Calculated properties

O-Ru(EtCp)*-modified a-HfO2 (6.7 OH per square nanometre), the chemisorbed product of O-H* + Ru(EtCp)(dmpd) → O-Ru(EtCp)* + Hdmpd, reaction Ru(EtCp)* + H2 → RuH* + EtCpH, 1.19 nm² periodic slab, gas held at 10 Pa | transition-state theory on r2SCAN+rVV10 (remark: not checked against measurements; from a constrained structure, not a true saddle; one patch of a glass that a learned potential made; the reference surface relaxed to a lower form; with estimated vibrations) | Arrhenius activation energy of the reaction from the adsorbed state (250 °C): 0.64 eV | log10 of the prefactor of the reaction from the adsorbed state in s⁻¹ (250 °C): 12.8 | log10 of the rate constant of the reaction from the adsorbed state in s⁻¹ (250 °C): 6.7 | log10 of the reaction probability per collision (250 °C): -26.8
amorphous SiO2 with 4.1 OH per 100 Å² of surface, reaction O-H* + Mo(MeCp)(CO)2(NO) → O-Mo(CO)2(NO)* + MeCpH (Mo(MeCp)(CO)2(NO) = dicarbonyl(methylcyclopentadienyl)(nitrosyl)molybdenum) at a full inhibitor layer of bis(dimethylamino)dimethylsilane (bound by SiMe2(NMe2)2 + H* → SiC4H12N* + C2H7N; 2.1 per nm²), less one molecule per cell,, 1.45 nm² periodic slab, gas held at 10 Pa | transition-state theory on ωB97M-V//r2SCAN+rVV10 (remark: not checked against measurements; a higher saddle may lie on the way; an unconfirmed saddle; one patch of a glass that a learned potential made; the reference layer relaxed to a lower form; the slab has a lower form; with estimated vibrations) | Arrhenius activation energy of the reaction from the adsorbed state (250 °C): 1.87 eV | log10 of the rate constant of the reaction from the adsorbed state in s⁻¹ (250 °C): -6.1 | log10 of the reverse rate constant in s⁻¹ (250 °C): 3.3 | log10 of the reaction probability per collision (250 °C): -16.6